Simulation summary

Q: What does DFT-PBEsol give for AgAl2AsSe2 (space group I-4m2)?
A: The stiffness matrix element C13 is 53.94 GPa, the stiffness matrix element C33 is 90.00 GPa, the stiffness matrix element C44 is 25.65 GPa, the ν_VRH is 0.344, the longitudinal wave speed c_L in a polycrystal is 4.536 km/s and the speed of sound (shear waves, polycrystal) is 2.213 km/s.